Within LAK on r2SCAN geometries, an O atom (bonded to 1 In and 2 Zn; 2.86 Å from the defect) at an O vacancy holding two H (charge 0; as two H on metals; the missing O was bonded to 3 In; nearest metals In at 2.0 Å, In at 2.2 Å, In at 2.3 Å, Ga at 3.0 Å and Zn at 3.1 Å) in amorphous In-Ga-Zn-O (In:Ga:Zn = 4:2:3) (remark: such values missed their lab check; a learned potential made the glass) is found to have a quadrupole coupling C_Q of ¹⁷O of 4.05 MHz. Within r²SCAN, an O atom (bonded to 3 In and 1 Zn at 1.91 to 2.27 Å) in amorphous form of InGaZnO$_4$ (defect-free, quenched sample 4) (remark: such values missed their lab check; a learned potential made the glass) is found to have a quadrupole coupling C_Q of ¹⁷O of 2.39 MHz and a field-gradient asymmetry η of 0.42. Within r²SCAN, an O atom (bonded to 1 In, 1 Ga and 1 Zn; 3.85 Å from the defect) at interstitial H (charge -1; as a hydroxyl; nearest metals Zn at 2.4 Å, In at 2.7 Å, Ga at 2.7 Å, Zn at 2.7 Å and In at 2.8 Å) in amorphous In-Ga-Zn-O (In:Ga:Zn = 1:3:2) (remark: such values missed their lab check; a learned potential made the glass; metals trap two of the electrons, and in HSE06 such forms are almost never as stable as charge +1; includes a lasting rearrangement of the glass; the sign means little, as η is near 1) is found to have a quadrupole coupling C_Q of ¹⁷O of 3.41 MHz and a field-gradient asymmetry η of 0.93. An O atom (of a hydroxyl; neighbours Zn at 2.04 Å (which has 5 O), Zn at 2.05 Å (4 O), Ga at 2.11 Å (5 O); H at 0.974 Å; 0.97 Å from the defect) at interstitial H (charge -1; as a hydroxyl; nearest metals Zn at 2.5 Å, Zn at 2.6 Å, Zn at 2.7 Å, Ga at 2.8 Å and Ga at 2.8 Å) in amorphous In-Ga-Zn oxide (In:Ga:Zn = 1:3:6) was studied in LAK on r2SCAN geometries (remark: such values missed their lab check; a learned potential made the glass; metals trap two of the electrons, and in HSE06 such forms are almost never as stable as charge +1), where its quadrupole coupling C_Q of ¹⁷O equals -6.17 MHz and its field-gradient asymmetry η equals 0.38. An O atom (bonded to 1 In and 3 Zn; to 1 In and 4 Zn without the defect; 3.10 Å from the defect) at an O vacancy (charge +2; the missing O was bonded to 3 In and 1 Zn; nearest metals Zn at 1.7 Å, In at 2.6 Å, In at 2.7 Å, In at 2.8 Å and Zn at 3.2 Å) in amorphous In-Zn-O with In:Zn = 1:3 was studied in r²SCAN (remark: such values missed their lab check; a learned potential made the glass; includes a lasting rearrangement of the glass), where its quadrupole coupling C_Q of ¹⁷O equals 1.26 MHz and its field-gradient asymmetry η equals 0.58. Within HSE06 on r2SCAN geometries, an O atom (neighbours Ga at 1.87 Å (which has 4 O), Ga at 2.07 Å (5 O), Zn at 2.20 Å (5 O), In at 2.21 Å (5 O); 3.01 Å from the defect) at interstitial H (charge -1; as H on metal; nearest metals Zn at 1.6 Å, In at 2.2 Å, Ga at 2.2 Å, Ga at 3.3 Å and Zn at 3.6 Å) in amorphous In-Ga-Zn-O (In:Ga:Zn = 1:2:1) (remark: such values missed their lab check; a learned potential made the glass; usually not the lowest form at this charge; includes a lasting rearrangement of the glass) is found to have a quadrupole coupling C_Q of ¹⁷O of 3.56 MHz and a field-gradient asymmetry η of 0.78. Within r²SCAN, an O atom (bonded to 4 In at 2.14 to 2.42 Å) in amorphous In-Ga-Zn oxide (In:Ga:Zn = 2:1:1) (defect-free, quenched sample 6) (remark: such values missed their lab check; a learned potential made the glass) is found to have a quadrupole coupling C_Q of ¹⁷O of -3.11 MHz and a field-gradient asymmetry η of 0.85. An O atom (of a hydroxyl; neighbours In at 2.18 Å (which has 6 O), In at 2.19 Å (6 O), In at 2.27 Å (5 O); H at 0.984 Å; 0.98 Å from the defect) at interstitial H (charge +1; as a hydroxyl; nearest metals In at 2.3 Å, In at 2.5 Å, In at 2.6 Å, Ga at 2.6 Å and In at 3.2 Å) in amorphous In-Ga-Zn-O (In:Ga:Zn = 5:1:3) was studied in HSE06 on r2SCAN geometries (remark: such values missed their lab check; a learned potential made the glass), where its quadrupole coupling C_Q of ¹⁷O equals -4.89 MHz and its field-gradient asymmetry η equals 0.43.